## spinel-type MoLi2O4
r2SCAN results
calculated density: 3.88 g/cm^3
energy relative to competing phases: 15 meV/atom
atomization energy per atom: 5.19 eV atom⁻¹
observed: MoLi2O4 (R-3): density = 3.03 g/cm³ (single crystal)

## PtPd (R-3m), nonmagnetic calculation
r2SCAN results
atomic volume: 15.1 Å3/atom